Simulation summary

When the (001) surface of MnCoZn2 in #139 is calculated with r2SCAN meta-GGA, the surface energy γ is 1.8 J/m².
We ran r2SCAN meta-GGA on the (10-11) surface of V2Mo3 in R-3m and found that its surface energy γ is 3.4 J/m².
When the (20-1) surface of thortveitite (scandium pyrosilicate) is calculated with r2SCAN meta-GGA, the surface energy γ is 1.1 J/m².
When the (101) surface of Mo3C2 in #58 is calculated with r2SCAN meta-GGA, the surface energy γ is 2.3 J/m².